DFT results

indium gallium zinc oxide (InGaZnO4) (R3m, rhombohedral), +2.4% biaxial (0001) strain at constant perpendicular cell length by PET-OMAD-S (machine-learned potential) => energy relative to the unstrained cell 15.05 meV/atom, mean in-plane stress, positive in tension 8.076 GPa